According to DFT (r2SCAN), CaCd<sub>5</sub>Se<sub>6</sub> (calcium cadmium selenide) (C2/m) has an energy of formation of -0.92 eV per atom.